| formula | space group | case | theory | remark | result |
|---|---|---|---|---|---|
| zinc-blende ZnS | F4̄3m | interstitial Br (Brᵢ) diffusion, path: the lowest for long-range travel, charge +1 | hybrid DFT (HSE06) | not checked against measurements | migration barrier 0.87 eV; pressure derivative of the migration barrier, dE_m/dP -1.4 Å^3; dE_m/dε for in-plane biaxial strain, (001) plane (ε > 0 in tension, min. over orientations) -25 meV/%; strain derivative of the migration barrier for biaxial strain in the (001) plane (tensile positive), maximum over orientations 67 meV/%; lower limit over orientations of the slope of hopping barrier versus tensile strain, uniaxial loading along [110] -15 meV/%; largest (most positive) strain coefficient of the migration energy among orientations, under uniaxial tension along [110] 40 meV/% |
| ordered AlSb₀.₇₅As₀.₂₅ | P4̄3m | C interstitial, ordered alloy | r2SCAN+rVV10 with HSE06 band edges | a lower state may be missing; spin-orbit coupling matters here, and is left out; a charge may not be stable | (1-/0) acceptor level above the valence band 0.98 eV; (1-/0) acceptor level below the conduction band 0.45 eV; (2-/1-) double acceptor level above the valence band 1.13 eV; (2-/1-) double acceptor level below the conduction band 0.29 eV |
| 2H-AlN | - | Hg substituting for Al, charge +1, spin 1, about Cs symmetry, nucleus: Hg with 4 N at 2.11 to 2.26 Å, part of the defect, 2.26 Å from the atom with the most spin | hybrid DFT (HSE06) | the isotropic part lacks core polarization | ¹⁹⁹Hg hyperfine tensor eigenvalue of smallest absolute value -1469 MHz; ¹⁹⁹Hg hyperfine tensor eigenvalue of intermediate absolute value -1471 MHz; largest principal ¹⁹⁹Hg hyperfine interaction constant by absolute value -1608 MHz |
| CH₃CCCHCCHCH* → CHCHCCHC* + CH₃C* on Co/Si-terminated CoSi₂(110) | - | - | harmonic transition-state theory on rev-vdW-DF2 | this method missed its lab check on barriers | log₁₀ of the forward rate constant k_f (s⁻¹) at 200 °C 0.9; log₁₀ of the forward rate constant k_f (s⁻¹) at 300 °C 2.8; log₁₀ of the forward rate constant k_f (s⁻¹) at 400 °C 4.2; lg(k_rev/s⁻¹) at 300 °C, site-normalised, unit coverages 3.1 |
| threefold-coordinated Ge with two Si and one Ge neighbours and an unpaired dangling bond, near SiO₂ on relaxed Si₀.₂₅Ge₀.₇₅(001) | - | 1.4 Å into the Si0.25Ge0.75 from interface 1, total charge 0, reaction: Ge• + NH3 → Ge-NH2 + H | hybrid DFT (HSE06) | one path at one site in one model; the bonds that change differ from those named; the released atom ends up bonded, not free; an end point may not be fully relaxed; the products have a lower arrangement; not checked against measurements | backward barrier 0.96 eV |
| hydroxylated α-Al₂O₃(0001) surface with 15.3 bridging OH groups per nm² | - | band of the O-H stretch of weakly hydrogen-bonded OH bonded to two Al (the lower in wavenumber of 2 such; 2 modes per cell) at the reacting site after the step Ru(chd)(CO)3 → Ru(chd)(CO)2* + CO (chd = 1,3-cyclohexadiene), cell area 1.4 nm² | r2SCAN+rVV10 | such values missed their lab check in r2SCAN+rVV10; the product may have lower forms | lowest harmonic frequency in the band 3744 cm^-1; harmonic wavenumber of the highest mode in the band 3761 cm^-1 |
| a-In-Ga-O (cation ratio In:Ga = 1:1) | - | O atom (neighbours Ga at 1.92 Å (which has 4 O), In at 2.15 Å (5 O), In at 2.25 Å (6 O), In at 2.34 Å (6 O); 3.96 Å from the defect) at an O vacancy (charge +2; the missing O was bonded to 1 In and 2 Ga; nearest metals Ga at 2.1 Å, In at 2.3 Å, Ga at 2.4 Å, Ga at 3.0 Å and In at 3.5 Å), broadening of 1 eV, energy axis shifted so the ZnO peak matches experiment | r2SCAN with half a core hole | not checked against measurements; a learned potential made the glass | oxygen K-edge photoabsorption cross section at peak 1 of 2 0.83 Mb; peak absorption cross section at the oxygen K edge (2nd peak out of 2) 1.28 Mb |
| NbB₂ | P6/mmm | Y diffusion via vacancies, substitutional on the Nb site, paired with V_Nb | PBEsol on r2SCAN geometries | not checked against measurements; activation energies built on it missed their lab check | migration energy in the (001) plane 6.33 eV; upper bound on the migration barrier for three-dimensional diffusion 10.05 eV; peak energy of the highest impurity–vacancy exchange step, measured from the most strongly bound impurity–vacancy pair 5.54 eV |
| gaseous SBr2 | - | name: sulfur dibromide | binary-encounter-Bethe (BEB) theory on G0W0 levels//ωB97X-D3(BJ) | not checked against measurements | electron energy at the ionization cross section maximum 60 eV |
| CH₂C(CH)N adsorbed on Al/Cu-terminated η2-CuAl(001) (axes b < c < a) | - | - | optB88-vdW//rev-vdW-DF2 | the same calculation in rev-vdW-DF2 missed its lab check; the surface itself rearranges | E_f [CH₄(g)/NH₃(g)/H₂(g) reference] 3.27 eV |
| hydroxylated bixbyite Y2O3(111), with 3.1 bridging OH per nm² | - | F atom (in C2F3O2; bonded to C; one of 2 alike) of the adsorbed product of the step OH* + CF3COOH → O2CCF3* + H2O, coverage 0.52 per nm² | r2SCAN on r2SCAN+rVV10 geometries | the product may have lower forms | Bader charge on F in the ground state -0.65 e; net Bader charge of the core-ionized fluorine atom, core-hole charge included 0.08 e; Bader electrons gained by the adsorbate upon core-hole creation (overestimates the charge transfer) 0.14 |
| the gas-phase dissociation SnF(hmds)⁻ → Sn(hmds) + F⁻ | - | hmds: bis(trimethylsilyl)amido | ωB97M-V//ωB97X-D3(BJ) | not checked against measurements | fragmentation energy at 0 K 3.00 eV |
| pristine Mo(110) slab | - | band of the C-C stretch of CH2 bonded to C and two Mo (mixed with the wag of CH2 bonded to C and two Mo; one mode per cell) at the reacting site after the step Et* → CH2=CH2* + H* (earlier: Et is adsorbed alone), cell area 1.1 nm² | r2SCAN+rVV10 | the product may have lower forms | d_avg of the bonds involved in the stretching mode 1.498 angstrom; Cartesian interatomic force constant along the bond 18.1 eV/Å²; relative weight of the specified vibration in the band 62 % |
| amorphous mixed oxide of indium, gallium and zinc in the atomic proportions 2:1:1 | - | Ga atom (bonded to 4 O; 2.10 Å from the defect) at an O vacancy (charge +2; the missing O was bonded to 1 In, 2 Ga and 1 Zn; nearest metals Ga at 2.1 Å, Ga at 2.3 Å, In at 2.7 Å, Ga at 3.0 Å and Zn at 3.0 Å) | DFT (r2SCAN) | not checked against measurements; a learned potential made the glass; includes a lasting rearrangement of the glass; without the cell's charged background, about 0.2 eV higher per unit of positive charge; with the core hole its sign may differ | Ga 1s binding energy shift in the initial-state approximation, relative to the Ga mean in the pristine film 0.52 eV; change in the atom's initial-state Ga 1s binding energy on introducing the defect 0.10 eV |
| exit-channel complex of the gas-phase ligand exchange Ti(CH₃)Cl₃ + Al(N(CH₃)₂)3 → Ti(N(CH₃)₂)(CH₃)Cl₂ + Al(N(CH₃)₂)2Cl | - | S = 0 | PW6B95-D3(BJ)//ωB97X-D3(BJ) | not checked against measurements | 298 K enthalpy referenced to the isolated reactants -176.4 kJ mol⁻¹ |
| diamond cubic Si | Fd-3m | Pt on Si's site next to S on Si's site, charge +1, spin 1/2, about C1 symmetry, nucleus: Si with 3 Si at 2.34 to 2.37 Å and 1 Pt at 2.35 Å, 2.35 Å from the atom with the most spin | hybrid DFT (HSE06) | rough, as it's sensitive to the k-mesh; the isotropic part lacks core polarization | ²⁹Si Fermi contact term -117 MHz; anisotropic HF interaction constant b for ²⁹Si (defined by A∥ = a + 2b) -22.0 MHz |
| V_O defect in the interface region of a-Al₂O₃ on a-SiO₂ | - | 3-coordinated site (all Al) in amorphous Al₂O₃, 3.2 Å away from interface 2 | TASK | one site in one model; a metastable level in HSE06; not converged with the cell's size; the same calculation in HSE06 missed its lab check | thermodynamic transition level ε(+1/0) relative to the valence band maximum of amorphous Al₂O₃ 2.90 eV |
| BaF₂ | Fm3̄m | fluorite structure, uniaxial tension along [110], all other stress components relaxed | DFT (r2SCAN) | - | strain energy at 15% tensile strain 78.4 meV atom⁻¹ |
| zinc-blende GaP | F4̄3m | Si–vacancy defect pair (Si_Ga–V_Ga), charge -1, spin 1/2, about C1 symmetry, nucleus: P with 4 Ga at 2.36 to 2.38 Å, 3.84 Å from the atom with the most spin, the higher in isotropic coupling's size of 2 such | hybrid DFT (HSE06) | the isotropic part lacks core polarization | isotropic component of the phosphorus-31 hyperfine tensor 39.9 MHz; b(³¹P) (A∥ = a + 2b) 15.2 MHz |
| interstitial O near the interface of HfO2/SiO2 on Si0.75Ge0.25(001) strained to Si | - | 0.0 Å into the Si0.75Ge0.25 from interface 1, the upper (001) face of Si0.75Ge0.25 against SiO2, bonded to 2 Si at charge 0, bonded to 2 Si at charge -2 | hybrid DFT (HSE06) | one site in one model; shallow levels aren't counted; the defect moves or rebonds away from this site | charge state stable throughout the band gap of Si₀.₇₅Ge₀.₂₅ 0.00 e |
| N substituting for O near the interface of Al₂SiO₅ on GaN(0001) | - | depth 0.8 Å in the amorphous Al₂SiO₅ from interface 1 (Ga-polar (0001) GaN/a-Al₂SiO₅), site with 2 Al and 1 Ga neighbours | hybrid DFT (HSE06) | one site in one model | net spin moment, q = 0 1 μB; minimum bond length at the N atom (N–Al bond), charge state 0 1.875 angstrom; IAO charge on the nitrogen atom (q = 0) -0.68 e; maximum Hirshfeld spin moment on a single atom (N), charge state 0 0.77 μB |
| PH3 adsorbed on Ge(100)-(2×1), with one SH and one H on each dimer, and every SH on the same side of the row | - | coverage 0.78 per nm², intact | ωB97M-V//r2SCAN+rVV10 | not checked against measurements | adsorbate binding energy E_b (more negative = stronger binding) -0.28 eV |
| reactant complex of the gas-phase ligand exchange Ni(acac)2 + Al(CH3)2Cl → Ni(acac)Cl + Al(acac)(CH3)2 | - | triplet; acac: acetylacetonate | ωB97M-V//ωB97X-D3(BJ) | not checked against measurements; a ground state's spin is unsure | 298 K enthalpy referenced to the isolated reactants -131.1 kJ mol⁻¹ |
| the reaction AlH3I* → AlH2I* + H* on Al-terminated D023-ZrAl3(110) | - | - | harmonic transition-state theory on r2SCAN+rVV10//rev-vdW-DF2 | the same calculation in rev-vdW-DF2 missed its lab check on barriers | log₁₀ of the forward rate constant k_f (s⁻¹) at 200 °C 12.1; log₁₀ of the forward rate constant k_f (s⁻¹) at 300 °C 12.3; log₁₀ of the forward rate constant k_f (s⁻¹) at 400 °C 12.5; lg(k_rev/s⁻¹) at 300 °C, site-normalised, unit coverages 10.2 |
| hydroxylated wurtzite ZnO(101̄0) with 3.0 terminal OH, 3.0 bridging OH and 3.0 H₂O per nm² | - | C atom (in C9H24HfN3; bonded to 3 H and C; one of 3 alike) of the adsorbed product of the step O-H* + Hf(NEtMe)4 → O-Hf(NEtMe)3* + HNEtMe, adsorbed at a surface density of 0.75 × 10¹⁴ per cm² | r2SCAN on r2SCAN+rVV10 geometries | the product may have lower forms | Bader charge on C in the ground state 0.02 e; net Bader charge of the core-ionized carbon atom, core-hole charge included -1.10 e; Bader electrons gained by the adsorbate upon core-hole creation (overestimates the charge transfer) 0.08; difference between the highest and lowest initial-state C 1s shifts of like atoms 0.30 eV |
| periodic bulk crystal of LiF | Fm-3m | etch reaction LiF(s) + 2 N2H4(g) → LiF(N2H4)2(g) | ωB97M-V//r2SCAN+rVV10 | only r2SCAN+rVV10 has a lab check's verdict | ΔE_overall per atom removed 1.03 eV |
| rutile GeO₂ | - | Tc substituting for Ge, charge +2, spin 1/2, about D2h symmetry, nucleus: O with 1 Tc at 1.88 Å and 2 Ge at 1.92 to 1.99 Å, 1.88 Å from the atom with the most spin, mean of 4 alike | DD-PBE0 on HSE06 geometries | - | ¹⁷O isotropic hyperfine coupling constant 2.36 MHz; anisotropic ¹⁷O hyperfine coupling constant b (A∥ = a + 2b) -6.45 MHz; e²qQ/h for ¹⁷O 2.59 MHz; Voronoi spin population of the atom 0.019 electrons |
| Nb₃Al | Pm3̄n | free-standing [111] nanowire (d = 0.45 nm), 8 atoms/cell, cell formula Al₂Nb₆, 300 K, I ∥ wire axis | RPBE on rescaled r2SCAN geometries | not checked against measurements; partly reconstructed from the ideal cut; functionals differ widely on its moments | Sharvin conductance 0.997 G₀; ballistic electrical conductance divided by cross-section area 0.487 ×10¹⁵ S/m²; ratio of ballistic conductance per cross-sectional area to that of the bulk 0.484; relative conductivity σ/σ_bulk (constant-τ approximation, same τ for both) 0.530; relative contribution of the majority spin channel to the total ballistic conductance 50 % |
| otherwise bare AlSb(110) | - | reaction H* + H* → H2(g) (recombinative desorption) at two top atoms that face each other across a trough (Al-H and Sb-H), 1.61 nm² surface cell | r2SCAN+rVV10 | this method missed its lab check on barriers | energy barrier 0.63 eV; E_b,rev referenced to the adsorbed products 0.99 eV |
| VC | Fm3̄m | bound B–vacancy pair, with the vacancy on the C site,, B at a site neighboring 6 V | DFT (r2SCAN) | run without spin, though r2SCAN would give the crystal moments | lowest of the three local vibrational mode energies of B (host atoms fixed) 80 meV; second-lowest of the three local vibrational mode energies of B (host atoms fixed) 80 meV; highest vibrational mode energy ħω of B (host atoms fixed) 80 meV |
| magnesium-doped germanium (Fd-3m) with a substitutional dopant concentration of 3.4×10²⁰ cm⁻³ (0.781 at.%) | - | periodically repeated neutral dopants, lattice constants fixed at the undoped r2SCAN values, no SOC, L-point conduction band edge | LAK on r2SCAN geometries | not checked against measurements | penetration of the Fermi level into the valence band of the impurity-free host with as many holes in a uniform negative background 0.321 eV |
| Ru₂Al₃ | I4/mmm | Os₂Al₃-type, (010)[100] shear, other stress components relaxed | DFT (r2SCAN) | past the first instability in r2SCAN | Ru-Al bond length (most elongated bond of this type) under a shear strain of 24.5% 2.806 angstrom; Ru-Al bond length (most elongated bond of this type) under a shear strain of 28% 2.854 angstrom; Ru-Al bond length (most elongated bond of this type) under a shear strain of 31.5% 2.904 angstrom; Ru-Al bond length (most elongated bond of this type) under a shear strain of 32.4% 2.919 angstrom; Ru-Al bond length (most elongated bond of this type) under a shear strain of 33.2% 2.931 angstrom; Ru-Al bond length (most elongated bond of this type) under a shear strain of 34.1% 2.945 angstrom |